Computed values

ordered W0.75Mo0.25S2 in #187, -4.5% equibiaxial strain in (0001), other strain components zero by PBE+D3(BJ) → energy relative to the unstrained structure 74.12 meV/atom, avg. in-plane stress (+ = tension) -16.49 GPa
Ge2MgN4Sn in #8, +2.4% equibiaxial strain in (001), other strain components zero by PET-MAD-S 1.6+D3(BJ) (machine-learned potential) → energy relative to the unstrained structure 11.34 meV/atom, avg. in-plane stress (+ = tension) 5.497 GPa